crystal  space group  case  method  remark  result
nickel disilicide  #225  +2.25% shear strain between [001] and [110]  r2SCAN  -  density of states within about 0.2 eV of the Fermi level 0.273 states/eV per atom; mean Fermi velocity 6.632 10⁵ m/s; energy relative to the unstrained cell 1.794 meV/atom; shear stress 2.060 GPa
Ta3NbGe4  #47  -  revTPSS  -  density of states within about 0.2 eV of the Fermi level 0.658 states/eV per atom
LaScN2  #123  -  r2SCAN  doubtful  density of states within about 0.2 eV of the Fermi level 0.070 states/eV per atom
B2 NiMn  -  -  rSCAN  -  density of states within about 0.2 eV of the Fermi level 0.537 states/eV per atom; mean Fermi velocity 4.570 10⁵ m/s; spin polarisation near the Fermi level -43.31 %; largest spin moment on one atom 3.776 μB
Bi  P4/nmm  at 0.5 GPa  PBEsol  -  density of states within about 0.2 eV of the Fermi level 0.556 states/eV per atom
AgAuO  #123  -  PBE  -  density of states within about 0.2 eV of the Fermi level 0.238 states/eV per atom; mean Fermi velocity 7.421 10⁵ m/s; elastic constant C11 110.8 GPa; elastic constant C12 119.5 GPa; elastic constant C13 54.95 GPa; elastic constant C33 190.2 GPa
Mn3RhN  Pm-3m  at 3 GPa  LDA  -  density of states within about 0.2 eV of the Fermi level 1.213 states/eV per atom
MoRu4  #187  -1% biaxial strain in the (0001) plane  PBEsol  -  density of states within about 0.2 eV of the Fermi level 0.933 states/eV per atom; energy relative to the unstrained cell 6.054 meV/atom; mean in-plane stress, positive in tension -6.926 GPa
HfTi4N5  #71  +2.4% shear strain between [010] and [001]  PBE  -  density of states within about 0.2 eV of the Fermi level 0.419 states/eV per atom; energy relative to the unstrained cell 2.733 meV/atom; shear stress 3.616 GPa
TiTaAl2  P2/m  -  PBEsol  -  density of states within about 0.2 eV of the Fermi level 0.900 states/eV per atom; mean Fermi velocity 2.847 10⁵ m/s
In4GaAs2Bi3  #119  on the lattice of In4GaAs2Sb3  revPBE+D3(BJ)  doubtful  density of states within about 0.2 eV of the Fermi level 0.097 states/eV per atom
sodium cuprate(III)  #123  -  WC  -  density of states within about 0.2 eV of the Fermi level 0.870 states/eV per atom; mean Fermi velocity 2.557 10⁵ m/s
L12 PdAu3  #221  +3% uniaxial strain along [001]  WC  -  density of states within about 0.2 eV of the Fermi level 0.330 states/eV per atom
bcc calcium metal  -  -  r2SCAN  -  density of states within about 0.2 eV of the Fermi level 1.416 states/eV per atom
TaW2N3  #139  on the lattice of TaNb2N3  PBEsol  -  density of states within about 0.2 eV of the Fermi level 0.556 states/eV per atom
Zr2TiMoN4  #119  -  AM05  -  density of states within about 0.2 eV of the Fermi level 0.566 states/eV per atom
α-titanium  #194  -  revTPSS  -  density of states within about 0.2 eV of the Fermi level 1.021 states/eV per atom
Ag2NiSn  #129  +3% biaxial strain in the (110) plane  PBEsol  -  density of states within about 0.2 eV of the Fermi level 0.505 states/eV per atom; mean in-plane stress, positive in tension 3.820 GPa
gallium monophosphide  #194  -  MS2  -  density of states within about 0.2 eV of the Fermi level 0.347 states/eV per atom; energy relative to the R-3m structure 313.0 meV/atom
tetragonal caesium superoxide  #139  -2% biaxial strain in the (001) plane  PBEsol  -  density of states within about 0.2 eV of the Fermi level 2.162 states/eV per atom; mean Fermi velocity 1.055 10⁵ m/s; energy relative to the unstrained cell 3.513 meV/atom; mean in-plane stress, positive in tension -1.300 GPa
FePt2Ni5  #123  -0.75% biaxial strain in the (001) plane  LDA  -  density of states within about 0.2 eV of the Fermi level 1.326 states/eV per atom; spin polarisation near the Fermi level -50.94 %; largest spin moment on one atom 2.838 μB
CaHgSn2  P4/mmm  -  LAK  -  density of states within about 0.2 eV of the Fermi level 0.489 states/eV per atom
Mn2ZnAl  #123  +0.8% uniaxial strain along [001]  PBE  -  density of states within about 0.2 eV of the Fermi level 0.682 states/eV per atom; mean Fermi velocity 3.755 10⁵ m/s; spin polarisation near the Fermi level -46.55 %; largest spin moment on one atom 2.553 μB
Co3NiSi4  #146  -  LAK  -  density of states within about 0.2 eV of the Fermi level 0.382 states/eV per atom
Mo6PtAl  #200  -  vdW-DF2  doubtful  density of states within about 0.2 eV of the Fermi level 0.666 states/eV per atom
Pb3C2Ge  #156  -  r2SCAN  doubtful: the k-mesh, or the interpolation on it, may be too coarse  density of states within about 0.2 eV of the Fermi level 0.222 states/eV per atom
NiCu4  #12  -  WC  -  density of states within about 0.2 eV of the Fermi level 0.450 states/eV per atom
NbNI  -  sheet  PBEsol  -  density of states within about 0.2 eV of the Fermi level 0.522 states/eV per atom
MoReTe4  #187  -  WC  -  density of states within about 0.2 eV of the Fermi level 0.618 states/eV per atom; spin polarisation near the Fermi level 11.35 %; largest spin moment on one atom 0.270 μB
Hf3ZrC4  #166  -2.25% uniaxial strain along [0001], other dimensions held  PBEsol  -  density of states within about 0.2 eV of the Fermi level 0.141 states/eV per atom
MoNb4C2N3  #166  at 5 GPa  vdW-DF-cx  doubtful: the k-mesh, or the interpolation on it, may be too coarse  density of states within about 0.2 eV of the Fermi level 0.493 states/eV per atom
VWN2  Pmm2  +0.8% biaxial strain in the (001) plane  PBEsol  -  density of states within about 0.2 eV of the Fermi level 0.470 states/eV per atom; energy relative to the unstrained cell 3.059 meV/atom; mean in-plane stress, positive in tension 6.823 GPa